DFT results

formula & space group & system & functional & result & experiment \\
\hline
KNaSb2S4 & P1 & - & r2SCAN & density 3.19 g/cm³; energy above competing phases 23 meV/atom; cohesive energy 3.17 eV/atom & - \\
BaBeS2 & I-4m2 & - & r²SCAN+rVV10 & density 4.24 g/cm³; energy above competing phases 197 meV/atom; cohesive energy 4.71 eV/atom & - \\
SnGeS3 & Ima2 & - & r²SCAN+rVV10 & density 4.02 g/cm³; cohesive energy 3.71 eV/atom & SnGeS3 (monoclinic, P21/c): density = 3.879 g/cm³ (calculated from X-ray cell) \\
Rb2LiInI6 & Fm-3m & - & r²SCAN+rVV10 & density 4.43 g/cm³; energy above competing phases 55 meV/atom; cohesive energy 2.64 eV/atom & - \\
Tl3V5O14 & P31m & - & r2SCAN & density 5.36 g/cm³; energy above competing phases -12 meV/atom; cohesive energy 5.40 eV/atom & - \\
2H-SiC & P63mc & - & r²SCAN+rVV10 & density 3.23 g/cm³; energy above competing phases -319 meV/atom; cohesive energy 6.58 eV/atom & density = 3.2 g/cm³ (2H wurtzite, single crystal, X-ray density, X-ray diffraction); SiC (phase not stated): cohesive energy = 283 kcal/mol (heat of vaporization) \\
Cs2CdH4 & I-4m2 & - & r²SCAN+rVV10 & density 3.71 g/cm³; cohesive energy 1.91 eV/atom & - \\
Li2MgI4 & I-42m & - & r²SCAN+rVV10 & density 3.65 g/cm³; energy above competing phases 33 meV/atom; cohesive energy 2.83 eV/atom & - \\
zirconium pyrovanadate & Pnnm & - & r2SCAN & density 2.72 g/cm³; energy above competing phases -36 meV/atom; cohesive energy 6.38 eV/atom & ZrV2O7 (cubic, Pa-3): density = 3.0223 g/cm³ (ceramic, 300 K, XRD Rietveld refinement) \\
Sc2RuAg2 & I4/mmm & - & PBEsol & density 7.85 g/cm³; states at Fermi level 0.50 per eV per atom & - \\
Nb3Be2 & P4/mbm & - & r2SCAN & density 6.92 g/cm³; energy above competing phases -13 meV/atom; cohesive energy 5.53 eV/atom; states at Fermi level 0.85 per eV per atom & - \\
GaF2 & Pmma & - & r²SCAN+rVV10 & density 4.23 g/cm³; cohesive energy 4.06 eV/atom & - \\
SrSb2O2(CO3)2 & Ccc2 & - & r2SCAN & density 4.63 g/cm³; energy above competing phases 4 meV/atom; cohesive energy 5.25 eV/atom & - \\
BaPbS2 & P4/mmm & - & r²SCAN+rVV10 & density 5.76 g/cm³; cohesive energy 4.41 eV/atom & - \\
TlGeI2Cl & Cm & - & r²SCAN+rVV10 & density 5.13 g/cm³; energy above competing phases 57 meV/atom; cohesive energy 2.76 eV/atom & - \\
calcium monotelluride & P6_3/mmc & NM calculation & r²SCAN+rVV10 & density 3.54 g/cm³; cohesive energy 4.10 eV/atom & CaTe (B1, Fm-3m): density = 4.33 g/cm³; CaTe (Fm-3m): cohesive energy = 662 kJ/mol (heats of formation) \\
La4YTh & P6_3/mmc & - & r2SCAN & density 6.82 g/cm³; energy above competing phases 26 meV/atom; cohesive energy 4.27 eV/atom; states at Fermi level 1.57 per eV per atom & - \\
Sc2PtGa3 & P3m1 & - & r2SCAN & density 7.62 g/cm³; energy above competing phases 61 meV/atom; cohesive energy 4.59 eV/atom; states at Fermi level 0.54 per eV per atom & - \\
niobium diphosphide & C2/m & - & r2SCAN & density 5.33 g/cm³; energy above competing phases -26 meV/atom; cohesive energy 5.17 eV/atom; states at Fermi level 0.04 per eV per atom & density = 5.392 g/cm³ (X-ray) \\
IrSbSe & Pca21 & - & r2SCAN & density 10.80 g/cm³; energy above competing phases -122 meV/atom; cohesive energy 4.61 eV/atom & IrSbSe (pyrite type, P213): density = 11.04 g/cm³ (298 K, ordered, X-ray density) \\
HfNb3GaC3 & P3m1 & - & PBEsol & density 9.08 g/cm³; states at Fermi level 0.08 per eV per atom & - \\
lanthanum sulfobromide & Pmn2_1 & - & PBE & density 4.58 g/cm³; energy above competing phases 19 meV/atom; cohesive energy 5.03 eV/atom & LaSBr (CeSI type, orthorhombic, Pbca): density = 4.72 g/cm³ (X-ray density) \\
Hg3P2Cl2 & C2/m & - & r²SCAN+rVV10 & density 5.96 g/cm³; energy above competing phases 98 meV/atom; cohesive energy 2.08 eV/atom & - \\
KCuTiS3 & Cmcm & - & r2SCAN & density 3.40 g/cm³; energy above competing phases 17 meV/atom; cohesive energy 4.34 eV/atom & - \\